Computed values

Formula & Functional & Remark & Enthalpy change of the reaction at 298 K [kJ/mol] \\
\hline
the gas-phase reaction CrO2(OiPr)2 → CrO2H(OiPr) + Me2CO & r2SCAN-D4//PBE0-D3(BJ) & not checked against measurements & 156.4 \\